A surface Ga atom (bonded to 3 O, and to Cl of the adsorbate; level with the adsorbate-free surface's top heavy atom) beside reacted Cl2 (split into Cl (on O) and Cl (on Ga)) on bare β-Ga2O3(010) (coverage 0.73 per nm²) was studied in PBEsol ΔSCF on r2SCAN+rVV10 geometries (remark: its lab check passed, but had no case like this; the surface is metastable, as it has a lower form; its calibration, in a metal, may not carry over; other products may be lower), where its core-level Ga 2p3/2 binding energy (from the vacuum level of the adsorbate-free surface, calibrated to one measured line) equals 1123.90 eV. Within rev-vdW-DF2, the dissociation of adsorbed IrF into adsorbed Ir and F on Ir(111) with 16.5 preadsorbed Si atoms per nm² (simulation cell of 1.03 nm² in the surface plane) (remark: the layer has a lower arrangement that the search missed; the surface itself rearranges; counts from the reactant's rearranged layer; the top may be too high, as its layer is in a higher form than the reactant's; the layer is metastable) is found to have a magnitude of the transition state's imaginary frequency (rigid slab) of 56 cm-1. Within optB86b-vdW on r2SCAN geometries, tin at the nitrogen position (SnN) in tungsten mononitride [Pm3̄m, No. 221] (Δμ_i ≤ 0 and vacancy E_f ≥ 0 as the only bounds on the rich limits, no limits from other compounds) (remark: not checked against measurements) is found to have a solution energy (W-rich, Sn from bulk Sn) of 5.15 eV and a solution energy (N-rich, Sn from bulk Sn) of 6.24 eV. Within r2SCAN, Mn solute atom at the Σ9 (221) symmetric tilt grain boundary about the [11̄0] axis in body-centred cubic Mo (most energetically favourable interstice, solute density of one atom per 0.89 nm²) (remark: this method missed its lab check) is found to have a segregation energy from a substitutional site in bulk Mo (negative if bound) of -0.53 eV. In migration by the vacancy mechanism in MoP [P-6m2] (on P's site, paired with a vacancy of P, rich limits set by the pure elements or spontaneous vacancies, ignoring other compounds) was studied in r2SCAN (remark: this method missed its lab check; diffusion in real samples may be far faster), where its activation energy of diffusion with equilibrium vacancies (Mo-rich) equals 3.65 eV and its activation energy of diffusion with equilibrium vacancies (P-rich) equals 5.06 eV. Within rev-vdW-DF2, O on N's site beside O on N's site in free-standing monolayer h-BN (remark: depends on the cell's size; a lower bound, as the guest's own compounds aren't counted; not checked against measurements) is found to have a formation energy when neutral (B-rich, with O from O2 gas) of -4.45 eV and a formation energy when neutral (N-rich, with O from O2 gas) of 0.65 eV. Within r2SCAN, lithium diffusing by the vacancy mechanism in palladium silicide [P6̄2m, No. 189] (Pd-site substitutional–vacancy pair, vacancy also on the Pd site) is found to have a Bader charge of Li (in the lowest state) of 0.87 e, a magnetic moment of Li (in the lowest state) of 0 μB, a relaxation volume (in the lowest state) of -6.2 Å³, a shortest Li-Si distance (in the lowest state) of 2.68 Å and a shortest Li-Pd distance (in the lowest state) of 2.73 Å. Al₃Ir [P6₃/mmc, No. 194] (Na₃As-type, uniaxial tension along [21̄1̄0], other stress components relaxed) was studied in r2SCAN, where its volume change (at 1% tensile strain) equals 0.3 % and its volume change (at 2.5% tensile strain) equals 0.8 %. Within r2SCAN-D4//ωB97X-D3(BJ), the gas-phase ligand exchange Ni(acac)2 + Al(CH3)2Cl → Ni(acac)Cl + Al(acac)(CH3)2 (acac: acetylacetonate) (remark: not checked against measurements; a ground state's spin is unsure) is found to have a reaction enthalpy at 298 K of -65.1 kJ/mol. Within LAK ΔSCF on r2SCAN geometries, the nearest metal to an H on metal at an O vacancy holding one H (charge -1; with two electrons trapped on metals) in amorphous gallium zinc oxide with an atomic Ga:Zn ratio of 1:2 (remark: not checked against measurements; a learned potential made the glass; without the cell's charged background, about 0.2 eV higher per unit of positive charge; some sites may ionize in a larger cell; some sites include a lasting rearrangement of the glass; most sites are probably less stable than at charge +1) is found to have a core-level Ga 2p binding-energy shift (relative to its element's mean in the defect-free film, mean over 10 sites where that is Ga) of -0.09 eV, a core-level Ga 2p binding-energy shift (relative to its element's mean in the defect-free film, lowest of 10 sites where that is Ga) of -0.62 eV, a core-level Ga 2p binding-energy shift (relative to its element's mean in the defect-free film, highest of 10 sites where that is Ga) of 0.65 eV, a core-level Zn 2p binding-energy shift (relative to its element's mean in the defect-free film, mean over 13 sites where that is Zn) of -0.06 eV, a core-level Zn 2p binding-energy shift (relative to its element's mean in the defect-free film, lowest of 13 sites where that is Zn) of -0.32 eV and a core-level Zn 2p binding-energy shift (relative to its element's mean in the defect-free film, highest of 13 sites where that is Zn) of 0.24 eV. The removal of one surface atom as GeO(g) on Ge(100)-(2×1):Cl (one Cl per dimer atom) with 3.1 O per nm² adsorbed (lateral cell area of 1.28 nm²) was studied in rev-vdW-DF2//r2SCAN+rVV10 (remark: not checked against measurements; a rebuilt layer, which a real surface needn't reach; an upper bound), where its removal energy (at the easiest site found, with any ligands taken from the surface) equals 2.55 eV. CH₂CHCHCO(ads) → CH₂CCHCO(ads) + H(ads) on RuAl(110) with mixed Al/Ru termination was studied in optB88-vdW//rev-vdW-DF2 (remark: not checked against measurements), where its reaction energy (each species adsorbed separately) equals 0.07 eV. Within HSE06 (partly with r2SCAN force constants) + T-matrix and Boltzmann transport, ruthenium at the gallium position (RuGa) in gallium phosphide (charge +1, defect conc. 1E20 cm-3, w/o free-carrier scattering) (remark: the same calculation in r2SCAN missed its lab check on dopants that give free carriers; the defect's scattering is probably a little low; from a small supercell, whose images affect the defect strongly) is found to have a lattice thermal conductivity at 300 K (with only the defect's force-constant change) of 86.9 W/(m K). cobalt cluster (n = 5) on a bare AlN(101̄0) substrate (lowest-energy structure lying parallel to the surface) was studied in r2SCAN+rVV10 (remark: the program warned about an electronic state), where its shortest Co-Co distance within the cluster equals 2.13 Å, its shortest distance to a surface N atom equals 1.86 Å, its net Bader charge on the cluster equals -0.14 e, its net Hirshfeld spin moment on the cluster equals 9.7 μB and its adhesion energy against the free cluster frozen in this shape (positive if bound) equals 9.56 eV. Within optB88-vdW//rev-vdW-DF2, Rh(CH₂CHCH₂)(CO) on Si-terminated MnP-type RhSi(011) (cell axes b < a < c) pre-covered with 6.3 Cl/nm² (simulation cell of 1.58 nm² in the surface plane) (remark: the same calculation in rev-vdW-DF2 missed its lab check on clean surfaces) is found to have a formation energy (against Rh(s), CH4(g), H2O(g) and H2(g)) of 3.45 eV. The bound I–vacancy pair, with the vacancy on the Al site, in platinum dialuminide [Fm3̄m, No. 225] (I coordination: 4 Pt + 6 Al, incl. E_f of the Al vacancy, μ_I from I2(g), μ_Al from elemental Al) was studied in r2SCAN+rVV10 on rescaled r2SCAN geometries (remark: not checked against measurements), where its solution energy (without zero-point energy) equals 2.89 eV and its solution energy (with zero-point energy from r2SCAN) equals 2.91 eV.